r2SCAN (Freysoldt) run on threefold-coordinated oxygen vacancy adjacent to Sc and Sr in HfO2 at Δμ(O) = −1 eV finished: depth of the first electron = 0.634 eV, relaxation energy of the first electron = 1.06 eV, binding energy = 2.95 eV
The DFT code (rVV10) run on SiF6-pillared Zn(pyrazine)2 framework at a strain of +0.5% finished: free diameter at the neck = 3.55 Å, binding of CO2 = 53.7 kJ/mol, binding of C2H2 = 59.3 kJ/mol, binding of Xe = 45.6 kJ/mol
DFT (PBE) run on cubic Ac3Sn (Pm-3m), (110) face finished: work function = 2.56 eV
r2SCAN+rVV10 run on Na3YBr6 (P21/c) finished: volume = 28.7 Å³ per atom
r2SCAN meta-GGA run on LiCuO2 (C2/m) finished: density = 4.58 g/cm³, energy above competing phases = 26 meV/atom, cohesive energy = 4.04 eV/atom
r2SCAN+U run on monoclinic KMn2O4 (C2/m) finished: theoretical band gap = 1.01 eV
r2SCAN meta-GGA run on TbTaC2 (R-3m) finished: volume = 13.3 Å³ per atom
r2SCAN meta-GGA run on monoclinic As2CuLa (C2/m) finished: density = 6.96 g/cm³, energy above competing phases = -22 meV/atom, cohesive energy = 4.39 eV/atom, states at Fermi level = 0.19 per eV per atom
r2SCAN meta-GGA run on rhombohedral Ba3O9Sc4 (R-3) finished: energy of formation = -3.53 eV per atom
r2SCAN meta-GGA run on tetragonal HgMg3Pt4 (P4/mmm), (001) face, same facet, different termination finished: surface energy = 1.14 J/m²
r2SCAN+rVV10 run on tetragonal LaLiTe2 (I4_1/amd) finished: net moment = 0.00 μB per atom
HSE06 hybrid DFT run on TlLaI4 (C2/m) finished: theoretical band gap = 2.67 eV
r2SCAN+rVV10 run on rhombohedral I2PtSc3Te (R3m) finished: theoretical band gap = 0.00 eV
r2SCAN meta-GGA run on γ-MoNa2O4 finished: electron hopping barrier = 0.52 eV
r2SCAN meta-GGA run on rhombohedral La2LuO6Sc (R3), (01-12) face finished: surface energy = 0.95 J/m²
r2SCAN meta-GGA run on triclinic Ba4O19Sr15 (P-1) finished: volume = 18.0 Å³ per atom